Simulation summary

Task: estimate the rev-vdW-DF2 result for an ordered monolayer of the carboxylic acid C9H18O2 (R-COOH → RCOO* + ½ H2, R = octyl) on pristine (110) facet of Mo (4.77 × 10¹⁴ molecules/cm², 1 per cell) (remark: this kind of calculation missed its lab check; a carboxylate has bent over, and binds through its carbon too).
Answer: monolayer thickness (top atom of the uncoated surface to top atom of the molecules, excluding H) 10.2 Å

Q: What does rev-vdW-DF2 give for an ordered monolayer of the phosphonic acid C6H7O3P (R-PO(OH)2 → RPO3* + H2, R = phenyl) on pristine (110) facet of W (3.54 × 10¹⁴ molecules/cm², 1 per cell) (remark: this kind of calculation missed its lab check)?
A: The monolayer thickness (top atom of the uncoated surface to top atom of the molecules, excluding H) is 7.2 Å.

Q: What does rev-vdW-DF2 give for an ordered monolayer of the amine C10H6F17N (R-NH2 → RNH2*, R = 1H,1H,2H,2H-perfluorodecyl) on (001) face of bare monoclinic HfO₂ (3.79 × 10¹⁴ molecules/cm², 1 per cell) (remark: this kind of calculation missed its lab check)?
A: The monolayer thickness (top atom of the uncoated surface to top atom of the molecules, excluding H) is 14.2 Å.

Q: What does rev-vdW-DF2 give for an ordered monolayer of the thiol C4H10S (R-SH → RS* + H*, R = butyl, H* on a surface anion) on bare rutile TiO2(110) (5.23 × 10¹⁴ molecules/cm², 2 per cell) (remark: this kind of calculation missed its lab check; sensitive to the slab's thickness; not every molecule is bonded to the surface; protons moved, so the layer isn't quite the equation's product)?
A: The monolayer thickness (top atom of the uncoated surface to top atom of the molecules, excluding H) is 6.6 Å.

Task: estimate the rev-vdW-DF2 result for an ordered monolayer of the carboxylic acid C13H26O2 (R-COOH → RCOO* + ½ H2, R = dodecyl) on pristine (100) facet of Cu (5.26 × 10¹⁴ molecules/cm², 2 per cell) (remark: this kind of calculation missed its lab check).
Answer: monolayer thickness (top atom of the uncoated surface to top atom of the molecules, excluding H) 15.9 Å

Q: What does rev-vdW-DF2 give for an ordered monolayer of the phosphonic acid C18H39O3P (R-PO(OH)2 → RPO3* + H2, R = octadecyl) on bare (100)-oriented TiN surface (3.2 × 10¹⁴ molecules/cm², 2 per cell) (remark: this kind of calculation missed its lab check)?
A: The monolayer thickness (top atom of the uncoated surface to top atom of the molecules, excluding H) is 16.4 Å.

Task: estimate the rev-vdW-DF2 result for an ordered monolayer of the thiol C11H25NS (R-SH → RS* + H*, R = 11-aminoundecyl, H* on a surface anion) on bare (111)-oriented Cu₂O surface (4.84 × 10¹⁴ molecules/cm², 3 per cell) (remark: this kind of calculation missed its lab check; a non-stoichiometric surface may be more stable; the molecules pull a cation off the surface, and may etch it).
Answer: monolayer thickness (top atom of the uncoated surface to top atom of the molecules, excluding H) 14.3 Å

Q: What does rev-vdW-DF2 give for an ordered monolayer of the thiol C6H5F9S (R-SH → RS* + H*, R = 1H,1H,2H,2H-perfluorohexyl, H* on a surface anion) on Al₂O₃(0001) (α phase, clean surface) (2.04 × 10¹⁴ molecules/cm², 2 per cell) (remark: this kind of calculation missed its lab check)?
A: The monolayer thickness (top atom of the uncoated surface to top atom of the molecules, excluding H) is 7.2 Å.

Task: estimate the rev-vdW-DF2 result for an ordered monolayer of the alkene C12H7F17 (Si-H* + R-CH=CH2 → Si-CH2CH2R*, R = 1H,1H,2H,2H-perfluorodecyl) on H:Si(100)-(2×1) with one Si–H bond per dimer atom (3.38 × 10¹⁴ molecules/cm², 2 per cell) (remark: this kind of calculation missed its lab check).
Answer: monolayer thickness (top atom of the uncoated surface to top atom of the molecules, excluding H) 14.0 Å

Task: estimate the rev-vdW-DF2 result for an ordered monolayer of the thiol C12H10S (R-SH → RS* + ½ H2, R = biphenyl-4-yl) on pristine (0001) facet of Ru (3.97 × 10¹⁴ molecules/cm², 2 per cell) (remark: this kind of calculation missed its lab check).
Answer: monolayer thickness (top atom of the uncoated surface to top atom of the molecules, excluding H) 9.9 Å